Crystal  Space group  System  Method  Remark  Result
ScSbSe$_{2}$Te  #160  -  DFT (LDA)  doubtful: it includes the strain energy of another functional's geometry  formation energy from the elements -0.84 eV/atom
(11-20) WCr$_{2}$P$_{3}$ surface  #187  film 6.2 angstroms in thickness  DFT-PBEsol  doubtful  ⟨d$_{NN}$⟩ 2.278 Å; film thickness measured between the outermost atomic centers 5.033 Å; shortest interatomic contact 2.209 Å
Si3GeO8  Cmmm  Bi substituting for Si (site 2 of 2), 1 in 6  mBJ  -  total magnetic moment per cell 1 μ_B; largest atomic spin magnetic moment 0.213 μ_B
(110) Mg$_{3}$Zn$_{2}$O$_{5}$ surface  #139  film 8.5 angstroms in thickness  DFT-PBEsol  -  ⟨d$_{NN}$⟩ 2.098 Å; film thickness measured between the outermost atomic centers 6.463 Å; shortest interatomic contact 2.078 Å
PtAgCu3  R3m  neutral Ag-on-Pt antisite, 35-atom cell  DFT-PBE  -  DOS near E$_{F}$ (about ±0.4 eV) 0.355 states/eV per atom
Y$_{2}$InN$_{3}$  #71  -  WC  -  theoretical maximum bandgap in the neighbourhood of the Fermi energy 1.169 eV; theoretical E$_{LUMO}$ − E$_{HOMO}$ 1.169 eV
MoW$_{2}$C$_{3}$  #155  -  DFT-PBE  -  volume 10.5 Å³/atom
Mg$_{3}$CdO$_{4}$  #221  -  PBE+D3(BJ)  -  theoretical band gap E$_{g}$ 1.15 eV
MgGeP2  I-42d  (110) surface, 8.2 Å film  DFT-r2SCAN  -  ⟨d$_{NN}$⟩ 2.335 Å; film thickness measured between the outermost atomic centers 6.853 Å; shortest interatomic contact 2.189 Å
BaSrSi12  Amm2  -  PET-MAD-S 1.6 (machine-learned potential)  -  formation energy from the elements -0.09 eV/atom
BiSbTe3  -  sheet  PBE+D3  -  IP 5.24 eV
rhombohedral BaTiO3  R3m  N substituting for O, 16.7% N  DFT-r2SCAN  -  total magnetic moment per cell 1 μ_B; largest atomic spin magnetic moment 0.325 μ_B
InGaSe$_{2}$  #6  -  MACE-MPA-0+D3(BJ) (machine-learned potential)  -  volume 27.3 Å³/atom
AlB2N3  Cm  -  DFT (LDA)  -  theoretical maximum bandgap in the neighbourhood of the Fermi energy 2.611 eV; theoretical E$_{LUMO}$ − E$_{HOMO}$ 2.611 eV
In4TeSeS2  Pm  -  HSE06@PBE  -  theoretical band gap E$_{g}$ 1.07 eV
Al$_{3}$In$_{3}$Se$_{4}$S$_{2}$  -  sheet  DFT-PBE  -  formation energy from the elements -0.65 eV/atom
MoGeSi  #107  -  DFT-PBEsol  -  DOS near E$_{F}$ (about ±0.4 eV) 0.168 states/eV per atom
HfMo2  Fd-3m  Zn substituting for Mo, 1 in 16  PET-OMat-S (machine-learned potential)  -  energy of substitution 0.39 eV
W$_{2}$NbCrN$_{4}$  #156  -  DFT-r2SCAN  -  lattice parameter along the a axis 2.840 Å; lattice constant c 22.45 Å
KRbSn$_{2}$O$_{3}$  #166  -  DFT (LDA)  -  formation energy from the elements -1.69 eV/atom
K$_{2}$Mg$_{2}$SbAs  #15  sulfur atom occupying an arsenic lattice site, substitution level 1/4  DFT-r2SCAN  doubtful  energy of substitution 0.19 eV
(001) AlTaO$_{4}$ surface  #13  film 7.3 angstroms in thickness  HSE06@PBE  -  IP 7.87 eV
HfSnS$_{4}$  #164  antimony atom occupying a hafnium lattice site, 25% Sb-doped  PBE+D3(BJ)  -  theoretical maximum bandgap in the neighbourhood of the Fermi energy 0.445 eV; theoretical E$_{LUMO}$ − E$_{HOMO}$ 0.000 eV
Ga$_{13}$C$_{2}$  -  (0001) film, thickness: approx. 12 Å  DFT-PBEsol  -  vacuum work function 3.79 eV
InGaSSe  #160  sheet, thickness of 2 layers  PET-OMAD-S+D3(BJ) (machine-learned potential)  -  cleavage energy E$_{cl}$ 0.48 J m-2
InAlAs$_{2}$  #164  tin atom occupying an arsenic lattice site, 12.5% Sn-doped  DFT-PBEsol  -  DOS near E$_{F}$ (about ±0.4 eV) 0.365 states/eV per atom
BiSb$_{3}$Se$_{2}$Te$_{4}$  #8  sheet, thickness of 2 layers  PBE+D3(BJ)  -  theoretical band gap E$_{g}$ 0.40 eV
Li$_{15}$Si$_{4}$  #220  neutral lithium vacancy (13-fold site), 38-atom host supercell  DFT-r2SCAN  doubtful  DOS near E$_{F}$ (about ±0.4 eV) 0.288 states/eV per atom
ZnCd2Se2Te  P3m1  (11-20) surface, 8.8 Å film  HSE06@PBE  -  electron affinity χ 3.91 eV
(11-20) CdZnSeTe surface  #156  film 8.6 angstroms in thickness  DFT-PBEsol  -  IP 5.58 eV
(11-20) LaYO$_{3}$ surface  #156  film 7.6 angstroms in thickness  DFT-PBEsol  -  electron affinity χ 1.30 eV
(010) Hf$_{3}$O$_{8}$ surface  #65  film 11.2 angstroms in thickness  DFT-PBEsol  -  vacuum work function 6.87 eV